monoclinic La3H3I2ClBr3 in Cm by rVV10 => lowest optical phonon at the zone centre (negative if imaginary) 58.25 cm⁻¹
tetragonal HfV2Al4 in I4/mmm by HSE06 => lowest optical phonon at the zone centre (negative if imaginary) 95.42 cm⁻¹
Ti2Mo2S5Te3 in P3m1, +0.75% uniaxial strain along [1-100] by rVV10 => lowest optical phonon at the zone centre (negative if imaginary) 13.90 cm⁻¹
Li3Ti3Ir3SnSi2 in Imm2, +2.25% biaxial strain in the (100) plane by HSE06 => lowest optical phonon at the zone centre (negative if imaginary) 102.5 cm⁻¹
rhombohedral SrAlInSnO6 in R3, -2% (11-20) biaxial strain by r²SCAN => lowest optical phonon at the zone centre (negative if imaginary) 110.4 cm⁻¹, mean electronic relative permittivity 3.226, long-wavelength refractive index (mean over directions) 1.796
rhombohedral Ti2V3Fe in R-3m by HSE06 => lowest optical phonon at the zone centre (negative if imaginary) 157.0 cm⁻¹
tetragonal PdNiSn4 in P4/mmm by r²SCAN => lowest optical phonon at the zone centre (negative if imaginary) 73.34 cm⁻¹
monoclinic HfTaPt10 in C2/m, -2% (001) biaxial strain by r²SCAN => lowest optical phonon at the zone centre (negative if imaginary) 69.69 cm⁻¹